We ran r2SCAN-D4/SMD//B3LYP-D4 on the aqueous cleavage of the Si-O bond of Si(OH)-O at a corner of the prism Si6O9, on the edge between its two triangles, whose other corners bear H (a cluster model of SiO2) by HF with H3O⁺ (3 further explicit waters, etchant at 1 mol/L, its parts already together, a second alternative to the lowest path found, associative path) (remark: this method missed its lab check) and found that its free energy of activation ΔG_act (25 °C, max. rise from reactants or any prior minimum) is 70.3 kJ mol⁻¹.

We ran ωB97M-V/C-PCM//B3LYP-D4 on F⁻ attack on SiF₃-H in water with cleavage of the Si–H bond (associative attack at 1 molar etchant, with 3 more water molecules included explicitly) (remark: this method missed its lab check) and found that its free energy of activation ΔG_act (25 °C, max. rise from reactants or any prior minimum) is 76.9 kJ mol⁻¹ and its log10 of the reaction rate per bond in 1/s from the Eyring equation at 25 °C with 1 M etchant is -0.7.

When NH₃-assisted hydrolysis of the Si–N bond in the silicon nitride cluster model Si(NHSiH₃)₃-NH₂ in aqueous solution (associative attack at 1 molar etchant, with 3 more water molecules included explicitly) is calculated with LC-ωPBE-D3(BJ)/SMD//B3LYP-D4 (remark: this method missed its lab check; ωB97M-V's Si-N barriers are far below those from measured etch rates), the free energy of activation ΔG_act (25 °C, max. rise from reactants or any prior minimum) is 62.9 kJ mol⁻¹ and the log10 of the reaction rate per bond in 1/s from the Eyring equation at 25 °C with 1 M etchant is 1.8.

We ran PBE0-D3(BJ)/SMD//B3LYP-D4 on the acid hydrolysis of the Si–C bond in Si(OH)₂F-CH₂SiH₃ (a cluster model of SiC or SiCO) by H₃O⁺ in aqueous solution (3 extra explicit H2O, [etchant] = 1 M, direct route, no adduct) (remark: this method missed its lab check; probably too high, as the hydronium must stay beside the bond) and found that its free energy of activation ΔG_act (25 °C, max. rise from reactants or any prior minimum) is 169.2 kJ mol⁻¹ and its log10 of the reaction rate per bond in 1/s from the Eyring equation at 25 °C with 1 M etchant is -16.9.

When Sn–O bond cleavage in Sn(CH₃)(OH)₂-OSn(OH)₂CH₃ (tin-oxo photoresist cluster model) by NH₃ in aqueous solution (3 additional explicit water molecules, 1 M etchant, pathway in which the metal first binds the incoming group) is calculated with ωB97M-V/SMD//B3LYP-D4 (remark: this method missed its lab check; the metal has fewer neighbors than in many solids, so may react far more easily than its film; the metal may hold too few waters; ωB97M-V's barriers on metals are below measured ones; forms with a further bridge, which can be much lower, were left out), the free energy of activation ΔG_act (25 °C, max. rise from reactants or any prior minimum) is 24.8 kJ mol⁻¹ and the log10 of the reaction rate per bond in 1/s from the Eyring equation at 25 °C with 1 M etchant is 8.4.

We ran r2SCAN-D4/SMD//B3LYP-D4 on water attack on cluster-modeled SiGe (Si(SiH₃)₂(OH)-GeH₃) with Si-Ge bond rupture in aqueous solution (extra explicit H2O: 3, medium: pure water, mechanism: direct with no adduct) (remark: this method missed its lab check; ωB97M-V's barriers for Ge and SiGe are far above those from measured etch rates) and found that its free energy of activation ΔG_act (25 °C, max. rise from reactants or any prior minimum) is 65.7 kJ mol⁻¹ and its log10(k_Eyring/s⁻¹) per bond at 25 °C in pure water is 1.3.

We ran LC-ωPBE-D3(BJ)/SMD//B3LYP-D4 on the aqueous reaction Si(NHSiH₃)₂(OH)-NHSiH₃ + HF₂⁻ (Si–N scission, SiN_x cluster model) (with 3 extra explicit water molecules and 1 M etchant, via an associative route other than the lowest route identified) (remark: this method missed its lab check; ωB97M-V's Si-N barriers are far below those from measured etch rates) and found that its free energy of activation ΔG_act (25 °C, max. rise from reactants or any prior minimum) is 68.6 kJ mol⁻¹.

We ran ωB97M-V/C-PCM//B3LYP-D4 on acidic Hf–O hydrolysis (cluster: Hf(OH)₂F-OHf(OH)₃, model for: HfO₂, etchant: aq. H₃O⁺) (1 M etchant, +3 explicit H2O, hydrolytic cleavage) (remark: this method missed its lab check; the metal has fewer neighbors than in many solids, so may react far more easily than its film; the metal may hold too few waters; ωB97M-V's barriers on metals are below measured ones; forms with a further bridge, which can be much lower, were left out) and found that its free energy of activation ΔG_act (25 °C, max. rise from reactants or any prior minimum) is 70.7 kJ mol⁻¹ and its log10 of the reaction rate per bond in 1/s from the Eyring equation at 25 °C with 1 M etchant is 0.4.

When the aqueous cleavage of the Ge-H bond of GeH(GeH3)2-H (a cluster model of germanium) by F⁻ (3 further explicit waters, etchant at 1 mol/L, direct path with no adduct) is calculated with ωB97M-V/C-PCM//B3LYP-D4 (remark: this method missed its lab check; ωB97M-V's barriers for Ge and SiGe are far above those from measured etch rates), the free energy of activation ΔG_act (25 °C, max. rise from reactants or any prior minimum) is 174.4 kJ mol⁻¹ and the log10 of the reaction rate per bond in 1/s from the Eyring equation at 25 °C with 1 M etchant is -17.8.

When the aqueous cleavage of the Si-C bond of Si(OH)3-CH=CH2 (a cluster model of a low-k film, as made or after a plasma) by HF2⁻ (associative attack at 1 molar etchant, with 3 more water molecules included explicitly) is calculated with DLPNO-CCSD(T)/CBS//B3LYP-D4 plus ωB97M-V/SMD solvation (remark: this method missed its lab check), the free energy of activation ΔG_act (25 °C, max. rise from reactants or any prior minimum) is 123.5 kJ mol⁻¹ and the log10 of the reaction rate per bond in 1/s from the Eyring equation at 25 °C with 1 M etchant is -8.9.

We ran r2SCAN-D4/SMD//B3LYP-D4 on the aqueous silicon nitride etch step in which water breaks the Si-N bond of the model cluster SiF₃-NHSiH₃ with the help of ethylene diamine (with 3 extra explicit water molecules and 1 M etchant, via an associative route other than the lowest route identified) (remark: this method missed its lab check; rough, as a constrained structure stands in for a saddle; ωB97M-V's Si-N barriers are far below those from measured etch rates) and found that its free energy of activation ΔG_act (25 °C, max. rise from reactants or any prior minimum) is 49.5 kJ mol⁻¹.

We ran r2SCAN-D4/SMD//B3LYP-D4 on the aqueous cleavage of the Si-H bond of Si(SiH3)3-H (a cluster model of silicon) by HO2⁻ (keeping its O-O bond) (associative attack at 1 molar etchant, with 3 more water molecules included explicitly) (remark: this method missed its lab check) and found that its free energy of activation ΔG_act (25 °C, max. rise from reactants or any prior minimum) is 62.2 kJ mol⁻¹ and its log10 of the reaction rate per bond in 1/s from the Eyring equation at 25 °C with 1 M etchant is 1.9.